The etch step (*Ge)3GeH + NH3(g) → (*Ge)2GeH(NH2) + *GeH (NH3 breaking the Ge-Ge back bond) on Ge(111) with a monolayer of H (one on each outermost Ge atom) (1.25 nm² slab model) was studied in r²SCAN+rVV10, where its Ge-N distance at the transition state (a bond that the reaction forms) equals 1.90 Å, its Ge-H distance at the transition state (a bond that the reaction forms) equals 1.64 Å, its scissile N–H bond length in the transition structure equals 1.48 Å, its scissile Ge–Ge bond length in the transition-state geometry equals 3.54 Å and its lower limit of the transition-state imaginary vibrational frequency equals 669 cm^-1.